Computed values

| Compound | Space group | System | Method | Remark | Result |
|---|---|---|---|---|---|
| Mn3Ga2Al2 | - | (100) film, about 8 Å thick (on the ordered crystal's own axes) | PBEsol | - | E_vac − EF 4.39 eV |
| Pt5AlSi | P4/mmm | Cd substituting for Al, 1 in 4 | HSE06 | doubtful | substitution energy E_sub 2.24 eV |
| niobium chromium selenide (NbCr₂Se₆) | - | freestanding sheet | PBEsol | - | unit-cell edge length a 3.397 angstrom; b 17.52 angstrom; vertical height h between the lowest and highest atoms 3.298 angstrom |
| intermetallic WIrCo₂ | - | (010) thin film, ~9 Å thick ({10-10} of the parent hexagonal lattice), outermost Ir replaced by Rh | PBEsol | - | DOS within ~0.2 eV of EF 1.121 states/eV per atom; spin polarization P close to the Fermi level -2.86 %; maximum spin magnetic moment on a single atom 0.605 μ_B |
| Co5Cu | Pm | - | r2SCAN | - | reflectance at 589 nm 67.54 %; refractive index at a wavelength of 589 nm 3.135; Im(ñ) at 589 nm 4.641; refractive index at a wavelength of 193 nm 1.230; Im(ñ) at 193 nm 1.603 |
| intermetallic NbAu₂ | #191 | - | r²SCAN+SOC | - | DOS within ~0.4 eV of EF 0.343 states/eV per atom |
| rubidium silver fluoride (RbAgF₃) | #140 | O dopant on a F site (site 2 of 2), doped with 4.17% oxygen | PBEsol | - | unit-cell edge length a 6.179 angstrom; c-axis length 8.541 angstrom; avg. dopant–NN distance (2 neighbors) 2.009 angstrom; volume change per atom -0.531 % |
| intermetallic Mg₈Pt₂Bi₃ | #65 | neutral Mg-on-Pt antisite, 26-site supercell | PBEsol | - | DOS within ~0.4 eV of EF 0.352 states/eV per atom |
| intermetallic Sc₄TiIr₅ | #123 | - | r²SCAN+D3(BJ) | doubtful | DOS within ~0.2 eV of EF 0.402 states/eV per atom |
| Na2ZnGe2Se6 | Fmmm | P substituting for Se (2-fold site), 1 in 24 | r2SCAN | - | calculated occupied-unoccupied gap 0.542 eV |
| intermetallic AuNiBi | #216 | Ag dopant on a Ni site, on 1 of 8 sublattice sites | r2SCAN | - | substitution energy E_sub 0.32 eV |
| Ti5Te4 | I4/m | Zr substituting for Ti (7-fold site), 1 in 15 | HSE12 | - | DOS within ~0.4 eV of EF 0.520 states/eV per atom |
| Hf5Si3 | P63/mcm | Zn substituting for Si, 1 in 12 | HSE06 | - | DOS within ~0.4 eV of EF 0.354 states/eV per atom |
| intermetallic Ni₃Cu₃Al₂ | #160 | neutral Al-on-Cu antisite (next to 4 Al, 1 Cu and 3 Ni), 32-site supercell | HSE06 | - | DOS within ~0.4 eV of EF 0.332 states/eV per atom |
| HfAuAg | - | (110) film, about 8 Å thick, with Hg for the outermost Ag | PBEsol | - | DOS within ~0.2 eV of EF 0.669 states/eV per atom |
| intermetallic Zr₃Co₂Cu | #123 | (110) face, d_slab = 6.7 Å | PBEsol | - | E_vac − EF 3.79 eV |